{"formula": "Rh(hfac)(CO)2 adsorbed on Rh(211) precovered with 11.2 B per nm²", "case": "1.78 nm² cell, hfac: hexafluoroacetylacetonate", "xc": "r2SCAN+rVV10//rev-vdW-DF2", "remark": "the same calculation in rev-vdW-DF2 missed its lab check on clean surfaces; the slab's lower magnetic state isn't used; it binds differently on the clean surface", "adsorption energy penalty vs. the clean surface (positive = weaker binding) [eV]": 0.70}
{"formula": "adsorbed IrCl(CO)3 on Ir(111) with preadsorbed O at 7.8 atoms/nm²", "case": "slab cell with a surface area of 1.03 nm²", "xc": "rev-vdW-DF2", "remark": "this method missed its lab check on clean surfaces; it may split as it lands", "adsorption energy penalty vs. the clean surface (positive = weaker binding) [eV]": 1.37}
{"formula": "atomic H adsorbed on Ru(10-15) precovered with 1.2 dmbd per nm²", "case": "1.69 nm² cell, dmbd: 2,3-dimethylbutadiene", "xc": "optB88-vdW//rev-vdW-DF2", "remark": "the same calculation in rev-vdW-DF2 missed its lab check on clean surfaces; the clean surface's cell may differ in width", "adsorption energy penalty vs. the clean surface (positive = weaker binding) [eV]": -0.04}
{"formula": "CH3OH* on Mo(321) with C5H5 preadsorbed at 2.4 nm⁻²", "case": "slab cell with a surface area of 1.67 nm²", "xc": "r2SCAN+rVV10//rev-vdW-DF2", "remark": "the same calculation in rev-vdW-DF2 missed its lab check on clean surfaces; the layer has a lower arrangement that the search missed; the clean surface's cell may differ in width", "adsorption energy penalty vs. the clean surface (positive = weaker binding) [eV]": 0.45}
{"formula": "TiCpCl3 adsorbed on Al-terminated Al3Ti(110) precovered with 5.0 C2H5 per nm²", "case": "slab cell with a surface area of 1.4 nm²", "xc": "optB88-vdW//rev-vdW-DF2", "remark": "the same calculation in rev-vdW-DF2 missed its lab check on clean surfaces; it binds differently on the clean surface", "adsorption energy penalty vs. the clean surface (positive = weaker binding) [eV]": 0.42}
{"formula": "Ti(N(CH3)2)2Cl2 adsorbed on Al-terminated γ-TiAl(110) precovered with 5.8 C2H5 per nm²", "case": "1.37 nm² cell", "xc": "r2SCAN+rVV10//rev-vdW-DF2", "remark": "the same calculation in rev-vdW-DF2 missed its lab check on clean surfaces; the surface itself rearranges; may include a further rebuilding of the surface; the slab's lower magnetic state isn't used; it binds differently on the clean surface", "adsorption energy penalty vs. the clean surface (positive = weaker binding) [eV]": 1.91}
{"formula": "Mo(CO)6 on Si-terminated tetragonal MoSi2(112) with 6.1 preadsorbed Cl atoms per nm²", "case": "slab cell with a surface area of 1.65 nm²", "xc": "optB88-vdW//rev-vdW-DF2", "remark": "the same calculation in rev-vdW-DF2 missed its lab check on clean surfaces; the surface itself rearranges; an adsorbed state may be short-lived; the search may have missed a lower arrangement of the layer; may include a further rebuilding of the surface; it binds differently on the clean surface", "adsorption energy penalty vs. the clean surface (positive = weaker binding) [eV]": -0.08}
{"formula": "Ta(CH3)3Cl2* on TaSi2(10-12) (Si-terminated) with 13.8 H per nm² pre-adsorbed", "case": "slab cell with a surface area of 1.53 nm²", "xc": "RPBE//rev-vdW-DF2", "remark": "the same calculation in rev-vdW-DF2 missed its lab check on clean surfaces; it binds differently on the clean surface", "adsorption energy penalty vs. the clean surface (positive = weaker binding) [eV]": -0.51}
{"formula": "Si2H6 adsorbed on Ni/Si-terminated NiSi(111) precovered with 1.9 (EtCp) per nm²", "case": "slab cell with a surface area of 1.54 nm²", "xc": "optB88-vdW//rev-vdW-DF2", "remark": "the same calculation in rev-vdW-DF2 missed its lab check on clean surfaces; an adsorbed state may be short-lived; the clean surface's cell may differ in width; it binds differently on the clean surface", "adsorption energy penalty vs. the clean surface (positive = weaker binding) [eV]": -0.29}
{"formula": "Cu(hfac)(vtms) adsorbed on Al-terminated θ-CuAl2(001) precovered with 1.6 hfac per nm²", "case": "1.83 nm² cell, hfac: hexafluoroacetylacetonate, vtms: vinyltrimethylsilane, SiC5H12", "xc": "optB88-vdW//rev-vdW-DF2", "remark": "the same calculation in rev-vdW-DF2 missed its lab check on clean surfaces; the surface itself rearranges; the layer rearranges into a higher form than its reference, and a lower one may exist; it may split as it lands; it binds differently on the clean surface", "adsorption energy penalty vs. the clean surface (positive = weaker binding) [eV]": 0.69}
{"formula": "AlH3(N(CH3)3) adsorbed on Al/Ni-terminated NiAl(110) precovered with 2.4 dmap per nm²", "case": "1.64 nm² cell, dmap: 1-dimethylamino-2-propoxide", "xc": "r2SCAN+rVV10//rev-vdW-DF2", "remark": "the same calculation in rev-vdW-DF2 missed its lab check on clean surfaces; the layer has a lower arrangement that the search missed; the clean surface's cell may differ in width", "adsorption energy penalty vs. the clean surface (positive = weaker binding) [eV]": 0.26}
{"formula": "adsorbed AlI3 on Me-amd-precovered (2.5 nm⁻²) Al/Sc-terminated Al3Sc(111)", "case": "2.03 nm² cell, Me-amd: N,N'-dimethylacetamidinate", "xc": "optB88-vdW//rev-vdW-DF2", "remark": "the same calculation in rev-vdW-DF2 missed its lab check on clean surfaces; an adsorbed state may be short-lived; it may split as it lands; the clean surface's cell may differ in width", "adsorption energy penalty vs. the clean surface (positive = weaker binding) [eV]": 0.38}